Calculated properties

monoclinic hafnium(IV) oxide, N_O-Sr_Hf / HSE06 (remark: the host may rearrange around N_O(+3); the host may rearrange around Sr_Hf(0)) / binding energy (positive if they attract) (N_O(+3) + Sr_Hf(0) → N_O–Sr_Hf(+3)): 2.84 eV